DFT results

formula; symmetry; system; functional; result
rhombohedral calcium iridate(0001) slab; R-3; thickness t = 9.7 Å; HSE06; IP 5.24 eV
orthorhombic BaPd2P2; Cmme; Ni-for-Pd substitution (4-fold site), 1 out of 12; PBEsol; "lattice parameter along the a axis 6.135 angstrom; cell length b 6.129 angstrom; lattice constant c 9.824 angstrom; doped-site bond distance d_avg, averaged over the 4 nearest neighbours 2.361 angstrom; relative change in volume per atom -0.866 %"
Y3GaN; R-3m; Al substituting for Ga, 1 in 7; PBEsol; substitution energy E_sub 0.34 eV
triclinic TaW5Mo3; P-1; Hf-for-Ta substitution, 1 out of 4; BEEF-vdW; DOS within ~0.4 eV of EF 0.454 states/eV per atom
Zn8S3O2SeTe2; Pmm2; -; LAK; DOS within ~0.4 eV of EF 0.082 states/eV per atom
Cd5HgSSe5; R3; Mg substituting for Cd (site 2 of 3), 1 in 10; r2SCAN; "lattice parameter along the a axis 7.451 angstrom; lattice constant c 21.06 angstrom; doped-site bond distance d_avg, averaged over the 4 nearest neighbours 2.561 angstrom; relative change in volume per atom -0.795 %"
hexagonal Pd2InSb; P-6m2; Mg-for-In substitution, 1 out of 8; PET-MAD-S 1.6 (machine-learned potential); substitution energy E_sub -0.05 eV
Hf5N4; R-3m; -; MS-B86bl; DOS within ~0.4 eV of EF 0.412 states/eV per atom
rhombohedral Ag3Zn2Al6; R-3m; Mg-for-Zn substitution, 1 out of 8; MACE-MPA-0 (machine-learned potential); substitution energy E_sub -0.04 eV
TaRu3Al2; P4/mmm; (110) surface, 4.3 Å film; PET-MAD-S 1.6 (machine-learned potential); surface formation energy 2.63 J/m2
tetragonal FeNiGa2; P4/mmm; -; LDA; DOS within ~0.4 eV of EF 0.592 states/eV per atom
UAsTe; P4/nmm; (100) surface, 4.1 Å film; PET-OMat-S (machine-learned potential); surface formation energy 0.64 J/m2